Q: What does r²SCAN+rVV10 give for C2HAg2ClN2S2 [P21/c]?
A: The ratio of bulk to shear moduli (K/G) is 4.09, the longitudinal sound velocity v_L is 3.11 km s⁻¹, the sound velocity v_T (shear mode) is 1.34 km s⁻¹, the mean sound velocity v_m is 1.51 km s⁻¹, the Debye temperature T_D is 177 K and the minimum lattice thermal conductivity κ_min is 0.50 W/(m K).

Task: estimate the DFT (r2SCAN) result for NiSnSb [Pmn2_1, no. 31].
Answer: computed band gap with SOC 0.00 eV

Task: estimate the DFT (r2SCAN) result for Pt2CuGe [Fmmm, no. 69].
Answer: density of states at the Fermi energy including spin-orbit interaction 0.27 per eV per atom

Task: estimate the DFT (r2SCAN) result for Na4Pa3UN8 [R-3m, no. 166].
Answer: energy above the convex hull 0.0 meV per atom, atomisation energy per atom 5.59 eV atom⁻¹, crystal density 7.63 g/cm3 and formation enthalpy with spin-orbit coupling -1.422 eV atom⁻¹

Task: estimate the DFT (r2SCAN) result for Zr6As2S [C2/m, no. 12].
Answer: absolute value of eQV_zz/h at the sulfur nucleus 2.70 MHz and S NQR frequency ν_NQR (highest line) 1.40 MHz

Q: What does DFT (r2SCAN) give for Na4BiInO6 [C2]?
A: The avg. Bader vol. (Na) is 8.0 Å3, the avg. Bader vol. (Bi) is 12.8 Å3, the avg. Bader vol. (In) is 12.1 Å3 and the avg. Bader vol. (O) is 15.8 Å3.

Q: What does r²SCAN+rVV10 give for La6SnBi2Te3 [C2/m, no. 12]?
A: The volume is 35.1 Å^3/atom.

Q: What does DFT (r2SCAN) give for Fe2AlSi [Pm-3m, no. 221]?
A: The rigidity modulus is 140 GPa, the elastic modulus is 351 GPa, the Poisson ratio is 0.25, the crystal density is 6.44 g/cm3, the incompressibility K is 235 GPa and the A^U is 0.14.

Task: estimate the DFT (r2SCAN) result for RhB [Pnma, no. 62].
Answer: electric field gradient V_zz at Rh 2.48 ×10²¹ V/m², quadrupole asymmetry parameter for rhodium 0.78, electric field gradient V_zz at B -0.26 ×10²¹ V/m², quadrupole asymmetry parameter for boron 0.27, absolute value of eQV_zz/h at the boron nucleus 0.251 MHz and B NQR frequency ν_NQR (highest line) 0.127 MHz

Q: What does DFT (r2SCAN) give for FeNiRh4Ga2 [P4/mmm, no. 123]?
A: The magnetic moment on the iron atom is 3.41 μ_B, the magnetic moment on the nickel atom is 1.00 μ_B and the magnetic moment on the rhodium atom is 0.54 μ_B.

Task: estimate the DFT (r2SCAN) result for MgCuZn [Imma].
Answer: R at λ = 450 nm 61 %, R at λ = 550 nm 71 %, R at λ = 633 nm 74 % and R at λ = 650 nm 75 %

Task: estimate the DFT (r2SCAN) result for ScCrRh2 [P4/mmm, no. 123].
Answer: ħω_p (intraband, unscreened) 3.86 eV, minimum Drude plasma frequency over polarization directions 3.48 eV, lowest plasmon energy 10.19 eV, plasmonic quality factor −ε_1/ε_2 at 633 nm 0.13, percentage of solar radiation absorbed by an opaque slab 39 % and visible transmittance T_vis at a film thickness of 10 nm 22 %